Calculated properties

crystal & space group & system & functional & remark & result \\
\hline
hydroxylated α-Al$_2$O$_3$(0001) (15.3 bridging OH/nm²) & - & band of the bend of OH bonded to two Al and Mo (2 modes per cell) at the reacting site after the step O-H* + O-MoF5* → (O)2MoF4* + HF (earlier: MoF6 binds at O-H and loses F as HF), 1.4 nm² cell & r2SCAN+rVV10 & not checked against measurements; the product may have lower forms; less sure, as it couples to atoms that were held & absolute IR intensity A per cell (E-field perpendicular to the surface) 11 km/mol \\
Cu(C$_2$H$_5$)(ads) → Cu(C$_2$H$_4$)(ads) + H(ads) on Al-terminated θ-phase CuAl$_2$(001) & - & - & rev-vdW-DF2 & this method puts whole depositions too far uphill & reaction energy at infinite separation of the adsorbed species 0.25 eV \\
hydroxylated ($\bar{1}$11) surface of monoclinic ZrO$_2$, with 4.5 bridging OH groups per nm² & - & reaction O-H* + Hf(NMe2)4 → O-Hf(NMe2)3* + HNMe2 (Hf(NMe2)4 = tetrakis(dimethylamido)hafnium) at a full inhibitor layer of (dimethylamino)trimethylsilane (bound by SiMe3(NMe2) + H* → SiC3H9* + C2H7N; 3.0 per nm²), 1.33 nm² cell, gas at 10 Pa & transition-state theory on ωB97M-V//r2SCAN+rVV10 & not checked against measurements; from a constrained structure, not a true saddle; the final products' energy is unknown; with estimated vibrations & log10(r$_{net}$ / s⁻¹) per site at 150 °C, competing reactions neglected -44.9; log10(r$_{net}$ / s⁻¹) per site at 250 °C, competing reactions neglected -37.9; log10(r$_{net}$ / s⁻¹) per site at 350 °C, competing reactions neglected -33.1 \\
gas-phase reaction ZrCp(OH)3 → ZrCp(OH)2 + OH & - & - & a collision-limit estimate on ωB97M-V//PBE0-D3(BJ) & not checked against measurements & log10 of the upper-bound first-order rate constant (s⁻¹) in the high-pressure limit at 200 °C -37.7; log10 of the upper-bound first-order rate constant (s⁻¹) in the high-pressure limit at 300 °C -28.3; log10 of the upper-bound first-order rate constant (s⁻¹) in the high-pressure limit at 400 °C -21.8 \\
CoSi$_2$ & Fm$\bar{3}$m, no. 225 & fluorite-type structure, under a constant hydrostatic pressure of 8 GPa, in tension along [100], other stresses relaxed, stress and strain counted from the hydrostatic state & RPBE & past the first instability in r2SCAN & true stress at 30% elongation 30.1 GPa; true stress at 32.5% elongation 32.4 GPa; true stress at 35% elongation 34.5 GPa; true stress at 37.5% elongation 36.3 GPa; true stress at 40% elongation 37.8 GPa; true stress at 42.5% elongation 39.0 GPa \\
Y-doped polar orthorhombic ZrO$_2$ (Pca2₁) with Y on 6.25% of cation sites and charge-compensating vacancies on 1.56% of O sites & - & clamped to the polar phase's (111) plane at 0% biaxial strain, in its own lowest orientation, one quasi-random Zr30Y2O63 cell & DFT (PBEsol) & not checked against measurements & pseudocubic short-axis length 5.067 Å; middle pseudocubic lattice parameter 5.105 Å; longest pseudocubic lattice parameter 5.260 Å \\
Ta(NMe2)5 adsorbed on hydroxylated anatase TiO2(001), with 4.7 terminal OH per nm² & - & coverage 0.78 per nm², intact & r2SCAN+rVV10 & not checked against measurements; the gap nearly closes, so it's sensitive to the cell and method; the real surface's reconstruction is left out; at best metastable, as a reacted form is lower in r2SCAN+rVV10 & E$_{slab}$+ads − E$_{slab}$ − E$_{ads}$,free -0.91 eV \\
SrTiO$_3$ perovskite with 1 Zn on Ti sites and 1 oxygen vacancy per 4 f.u. & - & lowest arrangement found, stress-free, space group Cm, pseudocubic axes a ≤ b ≤ c & DFT-LDA & not checked against measurements; omits the quantum motion that keeps real SrTiO3 non-polar; includes local shifts around the defects & mean polar displacement Δ_Ti along a 0.031 Å; site-averaged Ti polar displacement δ$_b$ 0.000 Å; avg. Ti polar shift ∥ c 0.140 Å \\
La3Ir2 & R-3 & r2SCAN structure & HSE06 + Boltzmann transport with a constant mean free path & not checked against measurements; the structure isn't fully relaxed & [ρ(B) − ρ(0)]/ρ(0) (orbital, B ⊥ J, mean of three axes, Bλ = 100 T nm) 5.4 %; [ρ(B) − ρ(0)]/ρ(0) (orbital, B ⊥ J, mean of three axes, Bλ = 1000 T nm) 110 %; three-axis-averaged longitudinal orbital magnetoresistance at Bλ = 100 T·nm 3.4 %; three-axis-averaged longitudinal orbital magnetoresistance at Bλ = 1000 T·nm 62 % \\
2H-WSe$_2$ & - & aluminum at an interstitial site (Al$_{i}$), in the growth that favours it most, with chemical potentials relative to the elements of -1.1 eV for Al & r2SCAN+rVV10 with HSE06 band edges + a hydrogenic model with r2SCAN's band mass & a lower state may be missing; not checked against measurements & formation energy E$_f$ of the defect with charge 0 for a Fermi level at the top of the valence band 4.17 eV \\
anatase TiO2 with 1 Zr for Ti in 8 formula units & - & stress-free, space group P-42m, the ideal anatase cell's axes a ≤ b & DFT-LDA & not checked against measurements & unit-cell dimension a 3.768 Å; length of lattice vector b 3.768 Å; c-axis lattice constant 9.634 Å; cell volume per formula unit 34.20 Å^3 \\
a-InGaZnO$_4$ (cooling rate 270 K/ps) & - & O atom (bonded to 1 In, 1 Ga and 2 Zn; 2.74 Å from the defect) at interstitial H (charge +1; as a hydroxyl; nearest metals In at 2.6 Å, In at 2.7 Å, In at 2.8 Å, Ga at 2.8 Å and Zn at 2.9 Å) & DFT (r2SCAN) & such values missed their lab check; a learned potential made the glass; includes a lasting rearrangement of the glass & ¹⁷O NMR quadrupolar coupling parameter C_Q 4.66 MHz; asymmetry parameter η of the electric field gradient tensor 0.49 \\
C_S in a puckered SnS single layer without substrate & - & - & hybrid DFT (HSE06) & such values missed their lab check & trap level E$_t$ − E$_v$ (+/0) 0.43 eV; trap depth E$_c$ − E$_t$ (+/0) 1.80 eV; ε(+1/0) − E$_{vac}$ -4.78 eV \\
pair of neutral Zn and Cd atoms in vacuum & - & lowest electronic state found, head-on collision, by centre-of-mass energy & scalar-relativistic LDA & not checked against measurements & r$_{min}$ at 1000 eV 0.623 Å; r$_{min}$ at 3000 eV 0.4507 Å \\
Si & - & substitutional fluorine atom (F$_{Si}$), charge +1, F relaxed off the site & DFT (r2SCAN) & rough, as an atom is too loosely held to be harmonic & stretching constant k(F–Si) for the nearest Si among atoms neighboring F or its starting site 19.5 eV/Å²; radial force constant for the 2nd to 4th shortest F–Si contacts (counting Si atoms neighbouring F or its unrelaxed site) 0.3 eV/Å² \\
step from cyclo[CH(O)CHCHCHCH]* and O* (initial state) to cyclo[CCH(O)CHCHCH]* and OH* (final state) on the Ru(10$\bar{1}$5) facet & - & - & RPBE//rev-vdW-DF2 & - & E$_{TS}$ − E$_{IS}$, with the reactants adsorbed separately as the initial state 2.11 eV \\
vacuum-separated HfO$_2$ (100) slab containing 6 cation planes and constructed from the nonpolar orthorhombic structure (space group Pbcn) & - & indexed on a 4.9 × 5.7 × 5.2 Å cell, bare & r2SCAN+rVV10 & this method missed its lab check & deviation of the cation interplanar spacing d_1,2 from its bulk value (planes indexed from the surface, averaged over the two film surfaces) -0.7 %; deviation of the cation interplanar spacing d_2,3 from its bulk value (planes indexed from the surface, averaged over the two film surfaces) 0.2 %; deviation of the cation interplanar spacing d_3,4 from its bulk value (planes indexed from the surface, averaged over the two film surfaces) -0.1 % \\
YAG (Al$_5$Y$_3$O$_{12}$) & - & titanium at an interstitial site (Ti$_{i}$), in the growth that favours it most, with chemical potentials relative to the elements of -0.41 eV for Ti & r2SCAN with HSE06 band edges & a lower state may be missing; not checked against measurements & formation energy E$_f$ of the defect with charge +2 for a Fermi level at the top of the valence band -3.69 eV; formation energy E$_f$ of the defect with charge +1 for a Fermi level at the top of the valence band 1.62 eV; formation energy E$_f$ of the defect with charge 0 for a Fermi level at the top of the valence band 7.19 eV \\
gaseous CoCl(CO)2 & - & name: dicarbonylchlorocobalt & ωB97X-D3(BJ) & - & Co partial atomic charge (Hirshfeld) 0.19 e; Cl partial atomic charge (Hirshfeld) -0.33 e; Hirshfeld charge on each CO ligand 0.07 e; Hirshfeld spin population on the Co atom 1.95; Hirshfeld spin population on the Cl atom 0.09; spin population of each coordinated CO from Hirshfeld analysis -0.02 \\
HO$_2$⁻-induced Zr–O scission in Zr(OH)$_3$-OZr(OH)$_3$ (a cluster mimicking ZrO$_2$) in aqueous medium via a pathway that preserves the reagent's O–O bond & - & 3 further explicit waters, etchant at 1 mol/L, a path on which the metal first binds the new group & r2SCAN-D4/SMD//B3LYP-D4 & this method missed its lab check; includes the metal's uptake of water; the metal may hold too few waters; forms with a further bridge, which can be much lower, were left out & G$_{rel}$ of the reactant complex (RC) at 25 °C, with the infinitely separated reactants set to zero -69.8 kJ mol⁻¹; ΔG for forming the first intermediate, with the bond unbroken and a new non-water ligand on the metal, from the separate reactants at 25 °C -83.8 kJ mol⁻¹; G$_{rel}$ of the 2nd TS (H transfer, 25 °C, reference: reactants at infinite separation) -84.8 kJ mol⁻¹; free energy of intermediate 2, with the bond unbroken and a new non-aqua ligand on the metal centre, relative to the isolated reactants at 25 °C -99.2 kJ mol⁻¹; Gibbs free energy of TS3 (Zr–O bond formation with H transfer) relative to the separated reactants at 25 °C -78.1 kJ mol⁻¹; Gibbs energy ΔG at 25 °C of the third intermediate referenced to the separated reactants (uncleaved bond, new ligand other than water at the metal centre) -118.3 kJ mol⁻¹ \\
gas-phase dissociation GaMe2(O2CH)⁺ → GaMe2 + O2CH⁺ (rearranged) & - & - & ωB97M-V//ωB97X-D3(BJ) & not checked against measurements & dissociation energy at 0 K 3.32 eV \\
gas-phase reaction Si(CH3)3(OCH3) + SiF(OSiH3)3 → SiF(CH3)3 + Si(OCH3)(OSiH3)3 & - & second reactant: a molecular model of a fluoride; surface modeled: silica & ωB97X-D3(BJ) & - & reacting Si-O bond length in reactant 1 1.66 Å; MBO of the reacting Si–O bond in reactant 1 1.12; Hirshfeld charge of Si in the first reactant 0.43 e; Si–F interatomic distance for the bond undergoing reaction in the second reactant 1.58 Å; Mayer bond order of the reacting Si-F bond in the second reactant 1.22; Hirshfeld charge of the reacting Si atom in the second reactant 0.63 e \\
reaction Al(N(CH3)2)(MeCp)* → Al(N(CH3)2)* + (MeCp)* on Al/Sc-terminated Al3Sc(111) & - & - & RPBE//rev-vdW-DF2 & the surface itself rearranges & activation barrier relative to the adsorbed reactant 0.33 eV \\
InP & - & ruthenium replacing indium (Ru$_{In}$) & G0W0 from r2SCAN + r2SCAN+rVV10 relaxation energies & less sure for a partly filled d or f shell; a charge may not be stable; not converged with the cell's size; not checked against measurements & trap level E$_t$ − E$_v$ (0/-) 1.57 eV \\
gas-phase dissociative electron attachment e⁻ + Ga(OMe)2 → Ga(OMe) + OCH3⁻ & - & - & ωB97M-V//ωB97X-D3(BJ) & not checked against measurements & thermochemical onset at 0 K -0.07 eV \\
180° domain wall on the (10$\bar{1}$0) plane in wurtzite Al$_{0.833}$Mg$_{0.083}$Ti$_{0.083}$N & - & the zigzag inversion boundary IDB*, one random arrangement of 216 sites & HSE06 on r2SCAN+rVV10 geometries & not checked against measurements & domain wall energy density 218 mJ/m² \\
O vacancy near the amorphous-Al$_2$O$_3$/bixbyite-In$_2$O$_3$(001) interface & - & 2.4 Å into the bixbyite In2O3 from interface 1, at a site bonded to 4 In & hybrid DFT (HSE06) & one site in one model; shallow levels aren't counted & stable net charge for E$_F$ anywhere between E$_v$ and E$_c$ of bixbyite In$_2$O$_3$ 2 e \\
monoclinic Hf$_{0.75}$Zr$_{0.25}$O$_2$, space group P21/c, doped with lanthanum (6.25% of cation sites) and containing 1.56% compensating oxygen vacancies & - & stress-free, one quasi-random Hf23Zr7La2O63 cell & r2SCAN+rVV10 & - & average Bader charge of La 2.13 e; average Bader charge of Hf 2.72 e; average Bader charge of Zr 2.67 e; average Bader charge of O -1.36 e \\
the reaction CCHCO* → CHC* + CO* on Rh(211) & - & - & harmonic transition-state theory on RPBE//rev-vdW-DF2 & - & lg(k$_{fwd}$/s⁻¹) at 200 °C 9.7; lg(k$_{fwd}$/s⁻¹) at 300 °C 10.4; lg(k$_{fwd}$/s⁻¹) at 400 °C 10.8; log10 of the backward rate constant in site⁻¹ s⁻¹ at 300 °C and unit coverages -0.2 \\
the reaction C2H5* → CH3* + CH2* on Si-terminated ZrSi2(021) (axes c < a < b) & - & - & optB88-vdW//rev-vdW-DF2 & not checked against measurements & reaction energy at infinite separation of the adsorbed species -0.13 eV \\
gas-phase reaction cyclo[CH(SiH3)CHCHCHCH] → Cp + SiH3 & - & - & PBE0-D3(BJ) & - & reaction enthalpy Δ$_r$H at T = 298 K 286.5 kJ mol⁻¹; ΔS at 298 K and 1 bar 175 J/(mol K) \\
ZrO$_2$:Sc,Ta (3.12 and 3.12 cat%, respectively) in the monoclinic P21/c phase & - & stress-free, one quasi-random Zr30ScTaO64 cell & r2SCAN+rVV10 & - & average Bader charge of Sc 2.13 e; average Bader charge of Zr 2.68 e; average Bader charge of Ta 3.03 e; average Bader charge of O -1.34 e \\